Simulation summary

[SevenNet-0 (machine-learned potential)] (100) In4GaP4Sb surface (space group Imm2, no. 44), 6.3 Å film: surface energy = 0.45 J m-2
[MACE-MPA-0 (machine-learned potential)] (101) BaCo2Si2 surface (space group I4/mmm, no. 139), 11.1 Å film: surface energy = 1.22 J m-2
[GGA-PBEsol] WRhPtNi (space group I-4m2), (100) surface, 5.7 Å film: surface energy = 3.14 J m-2
[r²SCAN] Ir3Co (space group R-3m), (11-20) surface, 4.0 Å film (remark: doubtful): surface energy = 2.89 J m-2
[PET-OMat-S (machine-learned potential)] (100) BaMg2As2 surface (space group I4/mmm, no. 139), 8.6 Å film: surface energy = 0.73 J m-2
[GGA-PBEsol] (100) InSbTe4 surface (space group C2/m, no. 12), 11.1 Å film: surface energy = 0.26 J m-2
[r²SCAN] (11-20) RuRh2Pd surface (space group R-3m, no. 166), 8.0 Å film: surface energy = 2.49 J m-2
[HSE] InAl4AsSb4 (space group R3m), (11-20) surface, 6.5 Å film: surface energy = 0.58 J m-2
[GGA-PBEsol] (100) Y2Sc2Ge2N surface (space group I4/mmm, no. 139), 4.3 Å film: surface energy = 1.45 J m-2
[r²SCAN+SOC] Cu2CdSiS4 (space group I-42m), (100) surface, 10.8 Å film: surface energy = 0.90 J m-2
[HSE] (100) La2GeS5 surface (space group Pbam, no. 55), 11.6 Å film (remark: doubtful: it includes the strain energy of another functional's geometry): surface energy = 0.44 J m-2
[rigid-ion Morse (force field)] (10-11) SrTiO3 surface (space group R-3, no. 148), 8.9 Å film: surface energy = 1.02 J m-2
[r²SCAN] (100) RuSnSe surface (space group P21/c, no. 14), 11.8 Å film: surface energy = 0.81 J m-2
[TM] GaAl3P3As (space group P3m1), (11-20) surface, 3.9 Å film (remark: doubtful: it includes the strain energy of another functional's geometry): surface energy = 0.76 J m-2
[r²SCAN+SOC] (010) ScZr7 surface (space group Immm, no. 71), 9.8 Å film (remark: doubtful: it includes the strain energy of another functional's geometry): surface energy = 1.88 J m-2
[HISS] (100) MnGaB surface (space group Cmmm, no. 65), 8.4 Å film (remark: doubtful: it includes the strain energy of another functional's geometry): surface energy = -0.11 J m-2
[HSE] (010) Mo2RuTe4 surface (space group P-1, no. 2), 13.9 Å film (remark: doubtful: it includes the strain energy of another functional's geometry): surface energy = 0.21 J m-2
[HISS] (100) Zr3Ga5 surface (space group Cmcm, no. 63), 8.8 Å film (remark: doubtful: it includes the strain energy of another functional's geometry): surface energy = 2.20 J m-2
[r²SCAN] (11-20) CuZnAs surface (space group P63mc, no. 186), 8.2 Å film: surface energy = 0.78 J m-2
[r²SCAN+SOC] (001) YNi4Sn6 surface (space group I-42m, no. 121), 9.3 Å film (remark: doubtful: it includes the strain energy of another functional's geometry): surface energy = 0.59 J m-2
[r²SCAN+SOC] ThSi2-type YSi2 (space group I41/amd), (110) surface, 8.3 Å film: surface energy = 0.74 J m-2
[PBEsol+D3(BJ)] (11-20) MgZn4S4Te surface (space group R3m, no. 160), 5.9 Å film: surface energy = 0.76 J m-2
[GGA-PBEsol] (010) PbSn2Te3 surface (space group Immm, no. 71), 12.7 Å film: surface energy = 0.22 J m-2
[HSE] (11-20) SrCuGe surface (space group P63/mmc, no. 194), 8.3 Å film (remark: doubtful: it includes the strain energy of another functional's geometry): surface energy = 0.96 J m-2
[HSE03] Hf2CSe (space group R3m), (11-20) surface, 6.8 Å film (remark: doubtful: it includes the strain energy of another functional's geometry): surface energy = 2.19 J m-2
[r²SCAN+D3(BJ)] (11-20) Mg5Zn surface (space group P-6m2, no. 187), 7.8 Å film (remark: doubtful: it includes the strain energy of another functional's geometry): surface energy = 0.88 J m-2
[HSE] (100) Mg2C3 surface (space group C2/m, no. 12), 18.6 Å film: surface energy = 1.75 J m-2
[HSE] (110) VW3 surface (space group Fm-3m, no. 225), 6.6 Å film (remark: doubtful: it includes the strain energy of another functional's geometry): surface energy = 3.76 J m-2
[PET-OMAD-S (machine-learned potential)] (10-10) Sc6MoAs2 surface (space group P-62m, no. 189), 12.6 Å film: surface energy = 1.04 J m-2
[GGA-PBEsol] (110) Mo8Ru surface (space group I4/mmm, no. 139), 19.8 Å film: surface energy = 3.17 J m-2
[mBEEF] (110) Al2SiTe surface (space group I-42d, no. 122), 18.9 Å film (remark: doubtful: it includes the strain energy of another functional's geometry): surface energy = 0.74 J m-2
[WC] Sc4TiSb5 (space group I4/mmm), (100) surface, 8.1 Å film (remark: doubtful: it includes the strain energy of another functional's geometry): surface energy = 1.16 J m-2